crystal	system	theory	remark	result
W(110) (clean surface)	Cl atom (in Cl4Ta; bonded to Ta, and to W of the surface; one of 3 alike) of reacted TaCl5 (split into Cl4Ta (on W) and Cl (on W)), θ = 0.88 nm⁻²	r2SCAN ΔSCF on r2SCAN+rVV10 geometries	not checked against measurements; other products may be lower	core-level Cl 2p3/2 binding-energy shift (relative to Cl bonded to Ta in gaseous TaCl5, a mean over 5 such atoms, after adding the adsorbate-free surface's work function) -2.12 eV; initial-state part of the Cl 2p3/2 shift (relative to Cl bonded to Ta in gaseous TaCl5, a mean over 5 such atoms, after adding the adsorbate-free surface's work function) 0.24 eV; final-state (screening) part of the Cl 2p3/2 shift (relative to Cl bonded to Ta in gaseous TaCl5, a mean over 5 such atoms, after adding the adsorbate-free surface's work function) -2.36 eV
bare wurtzite ZnO(10-10)	Cl atom (bonded to Mo, and to Zn of the surface) of intact adsorbed MoO2Cl2, coverage 0.75 per nm²	PBEsol ΔSCF on r2SCAN+rVV10 geometries	not checked against measurements; partly dissociated, with a bond stretched by over 18%; at best metastable, as a reacted form is lower	core-level Cl 2p3/2 binding-energy shift (relative to Cl bonded to Mo in gaseous MoO2Cl2) -2.56 eV
bare (100) face of diamond, reconstructed 2×1 with symmetric dimers	Cl atom (in Cl3Si; bonded to Si; one of 3 alike) of reacted SiCl4 (split into Cl3Si (on C) and Cl (on C)), θ = 0.99 nm⁻²	PBEsol ΔSCF on r2SCAN+rVV10 geometries	not checked against measurements; other products may be lower	core-level Cl 2p3/2 binding-energy shift (relative to Cl bonded to Si in gaseous SiCl4) -1.45 eV
α-cristobalite SiO2(101) with 4.9 F per nm²	Cl atom (bonded to Ta; Cl-Ta 2.23 Å) of intact adsorbed TaCl5, coverage 0.61 per nm²	r2SCAN ΔSCF on r2SCAN+rVV10 geometries	not checked against measurements	core-level Cl 2p3/2 binding-energy shift (relative to Cl bonded to Ta in gaseous TaCl5, a mean over 5 such atoms) 0.13 eV; initial-state part of the Cl 2p3/2 shift (relative to Cl bonded to Ta in gaseous TaCl5, a mean over 5 such atoms) 0.67 eV; final-state (screening) part of the Cl 2p3/2 shift (relative to Cl bonded to Ta in gaseous TaCl5, a mean over 5 such atoms) -0.54 eV